Task: estimate the r2SCAN result for an O atom (bonded to 3 Ga; 3.01 Å from the defect) at an O vacancy (charge 0; the missing O was bonded to 2 Ga and 1 Zn; nearest metals Zn at 1.6 Å, Ga at 1.7 Å, Ga at 1.7 Å, Ga at 3.2 Å and Ga at 3.7 Å) in a-GaZnO (Ga:Zn = 5:1) (remark: such values missed their lab check; a learned potential made the glass).
Answer: ¹⁷O quadrupolar coupling constant C_Q 6.46 MHz and ηQ 0.48

Task: estimate the rev-vdW-DF2 result for the band of the Hf-O stretch of OH bonded to Hf and Zr (mixed with the bend of OH bonded to Hf and Zr; Hf-O stretch of O bonded to Hf and two Zr; one mode per cell) at the reacting site after the step O-H* + HfCl4 → O-HfCl3* + HCl on hydroxylated (-111) face of monoclinic-phase ZrO₂ with bridge-bonded OH at an areal density of 4.5 nm⁻² (1.3 nm² cell) (remark: such values missed their lab check in r2SCAN+rVV10; the product may have lower forms; less sure, as it couples to atoms that were held).
Answer: harmonic wavenumber 582 cm-1

Q: What does r²SCAN on r²SCAN+rVV10 geometries give for an O atom (bonded to 2 O) of intact adsorbed O3 on HfO₂(-111) (monoclinic, fluorinated, F coverage 18.3 nm⁻²) (coverage 0.76 per nm²) (remark: the surface is metastable, as it has a lower form)?
A: The ground-state QTAIM charge of O is 0.23 e.

Q: What does HSE06 ΔSCF on r²SCAN+rVV10 geometries give for an N atom (bonded to H and 2 C) of intact adsorbed pyrrole on bare (100)-oriented germanium surface with asymmetric dimers in a primitive (2×2) pattern (coverage 0.78 per nm²) (remark: not checked against measurements; less sure, as electrons probably drifted into a level that the hole pulls down)?
A: The core-level N 1s binding-energy shift (relative to N bonded to H and 2 C in gaseous pyrrole) is -0.68 eV.